First-principles data

Lu2TiO5 (C2/m); r²SCAN; magnetization M: 0.00 μB/atom
beryllium chloride (P2_1/c); r2SCAN+rVV10; magnetization M: 0.00 μB/atom
RbBeCl3 (C2/m); r2SCAN+rVV10; magnetization M: 0.00 μB/atom
potassium aluminium hydride (C2/c); HSE; magnetization M: 0.00 μB/atom